DFT results

| Formula | Space group | Functional | Remark | Total magnetic moment per atom [Bohr magnetons per atom] |
|---|---|---|---|---|
| ordered Ag₂ZnGe₀.₁₂₅Si₀.₈₇₅Se₄ | I4̄, no. 82 | r2SCANh | - | 0.00 |
| Zr5CSb3 | P63/mcm | DFT-r2SCAN | - | 0.00 |
| Pt₂Ag₃ | R3̄m, no. 166 | r2SCAN+rVV10 | - | 0.00 |
| Rh₃BiH | Pm3̄m, no. 221 | DFT-r2SCAN | - | 0.00 |
| NaYIrO4 | Pnma | DFT-r2SCAN | - | 0.00 |
| Mn₄Ni₁₅Sb | P4/mmm, no. 123 | DFT-r2SCAN | the magnetic order is undecided | 1.15 |
| Hf₄Mn₂In₅ | Pbam, no. 55 | DFT-r2SCAN | - | 0.34 |
| LuCuO₂ | R3̄m, no. 166 | DFT-HSE06 | - | 0.00 |
| CuNb₂Te₄ | P2₁/m, no. 11 | r2SCAN+rVV10 | - | 0.00 |
| BaZnBi₂ | I4/mmm, no. 139 | DFT-r2SCAN | - | 0.00 |
| Fe5AlSi4 | P4/mmm | DFT-r2SCAN | - | 0.00 |
| Al₄SiO₈ | C2/m, no. 12 | DFT-r2SCAN | - | 0.00 |